With transition-state theory on r2SCAN+rVV10, we obtain for the reaction BuCHCH2 → C6H12(CH3)* (in which the surface's Si-C bond parts, with what it took from the surface in brackets; BuCHCH2 = 1-hexene) on amorphous SiO$_2$ with a methylated surface, used as a model of SiOCH, having 2.8 Si-CH$_3$ and 1.4 OH per square nanometer (in-plane cell area 1.45 nm², pressure of the gas 10 Pa) (remark: this method missed its lab check on sticking probabilities; one patch of a glass that a learned potential made; the slab may have a lower form; with estimated vibrations) a log10 of the net rate per site in s⁻¹ at 150 °C, ignoring competing reactions of -36.6, a log10 of the net rate per site in s⁻¹ at 250 °C, ignoring competing reactions of -29.9, a log10 of the net rate per site in s⁻¹ at 350 °C, ignoring competing reactions of -25.3 and a log10 of the net rate per site in s⁻¹ at 450 °C, ignoring competing reactions of -21.9.
With transition-state theory on optB88-vdW//r2SCAN+rVV10, we obtain for the reaction Si(nPr)(OMe)3 → C6H15O3Si* + H* (by C-H scission; Si(nPr)(OMe)3 = trimethoxy(propyl)silane) on Ru(0001) (clean surface) (in-plane cell area 1.01 nm², pressure of the gas 10 Pa) (remark: r2SCAN+rVV10 missed its lab check on sticking probabilities; assumes that the H is carried off; with estimated vibrations) a log10 of the net rate per site in s⁻¹ at 150 °C, ignoring competing reactions of 4.2, a log10 of the net rate per site in s⁻¹ at 250 °C, ignoring competing reactions of 4.1, a log10 of the net rate per site in s⁻¹ at 350 °C, ignoring competing reactions of 3.0 and a log10 of the net rate per site in s⁻¹ at 450 °C, ignoring competing reactions of 1.9.
With transition-state theory on HSE06-D3(BJ)//r2SCAN+rVV10, we obtain for the reaction [C4H9S]* + MoCl5 → Cl* + [C4H9S]MoCl4 at a full inhibitor layer of butanethiol (bound by BuSH → C4H9S* + H*; 0.8 per nm²) on unpassivated a-HfO$_2$ slab without adsorbates (in-plane cell area 1.19 nm², pressure of the gas 10 Pa) (remark: not checked against measurements; one patch of a glass that a learned potential made; with estimated vibrations) a log10 of the net rate per site in s⁻¹ at 250 °C, ignoring competing reactions of -1.0, a log10 of the net rate per site in s⁻¹ at 400 °C, ignoring competing reactions of 2.8 and a log10 of the net rate per site in s⁻¹ at 550 °C, ignoring competing reactions of 4.0.
With transition-state theory on ωB97M-V//r2SCAN+rVV10, we obtain for the reaction N-H* + Ru(tmm)(CO)3 → N-Ru(CO)3(tmm·H)* (Ru(tmm)(CO)3 = tricarbonyl(trimethylenemethane)ruthenium) at a full inhibitor layer of 2,2,6,6-tetramethyl-3,5-heptanedione (enol) (bound by Hthd + NH2* → C11H19O2* + NH3; 1.7 per nm²), less one molecule per cell, on non-crystalline Si$_3$N$_4$ with 4.3 surface NH$_2$ and 4.3 surface NH per square nanometer (in-plane cell area 1.16 nm², pressure of the gas 10 Pa) (remark: not checked against measurements; from a constrained structure, not a true saddle; its edge-sharing tetrahedra may be unusually reactive; one patch of a glass that a learned potential made; the product can fall back, so it assumes a further step that takes 1 s; the reference layer relaxed to a lower form; the slab has a lower form; the true top may be higher; with estimated vibrations) a log10 of the net rate per site in s⁻¹ at 150 °C, ignoring competing reactions of -10.4, a log10 of the net rate per site in s⁻¹ at 250 °C, ignoring competing reactions of -11.0 and a log10 of the net rate per site in s⁻¹ at 350 °C, ignoring competing reactions of -11.4.
With transition-state theory on HSE06-D3(BJ)//r2SCAN+rVV10, we obtain for the reaction C5HF6O2* + H2 → Hhfac + H* at a full inhibitor layer of hexafluoroacetylacetone (enol) (bound by Hhfac + OH* → C5HO2F6* + H2O; 2.7 per nm²) on amorphous Al$_2$O$_3$ with 7.2 OH/nm² (in-plane cell area 1.11 nm², pressure of the gas 10 Pa) (remark: r2SCAN+rVV10 missed its lab check on layers' densities and losses; one patch of a glass that a learned potential made; the loss may only thin the layer; the slab has a lower form) a log10 of the net rate per site in s⁻¹ at 150 °C, ignoring competing reactions of -17.4, a log10 of the net rate per site in s⁻¹ at 250 °C, ignoring competing reactions of -13.6, a log10 of the net rate per site in s⁻¹ at 350 °C, ignoring competing reactions of -11.0 and a log10 of the net rate per site in s⁻¹ at 450 °C, ignoring competing reactions of -9.1.
With transition-state theory on optB88-vdW//r2SCAN+rVV10, we obtain for the reaction [C4H12NSi]* + Mo(NtBu)2(NMe2)2 → NMe2* + [C4H12NSi]Mo(NtBu)2(NMe2)* (Mo(NtBu)2(NMe2)2 = bis(tert-butylimido)bis(dimethylamido)molybdenum) at a full inhibitor layer of bis(dimethylamino)dimethylsilane (bound by SiMe2(NMe2)2 → SiC4H12N* + C2H6N*; 1.1 per nm²) on clean (100)-oriented TiN surface (in-plane cell area 1.78 nm², pressure of the gas 10 Pa) (remark: not checked against measurements; its electronic state is in doubt; other bonds change too; the product can fall back, so it assumes a further step that takes 1 s; with estimated vibrations) a log10 of the net rate per site in s⁻¹ at 150 °C, ignoring competing reactions of -28.6, a log10 of the net rate per site in s⁻¹ at 250 °C, ignoring competing reactions of -26.0 and a log10 of the net rate per site in s⁻¹ at 350 °C, ignoring competing reactions of -24.8.
Calculations on the reaction Hf(NEtMe)4 → Hf(NEtMe)3* + NEtMe* (Hf(NEtMe)4 = tetrakis(ethylmethylamido)hafnium) on W(110) with a (2×1) array of threefold-coordinated O adatoms at a coverage of 0.5 ML (in-plane cell area 1.13 nm², pressure of the gas 10 Pa) with transition-state theory on rev-vdW-DF2//r2SCAN+rVV10 (remark: this method missed its lab check on sticking probabilities; crowded by its periodic images; the product can fall back, so it assumes a further step that takes 1 s) yield a log10 of the net rate per site in s⁻¹ at 150 °C, ignoring competing reactions of 4.1, a log10 of the net rate per site in s⁻¹ at 250 °C, ignoring competing reactions of 4.1, a log10 of the net rate per site in s⁻¹ at 350 °C, ignoring competing reactions of 3.2 and a log10 of the net rate per site in s⁻¹ at 450 °C, ignoring competing reactions of 0.2.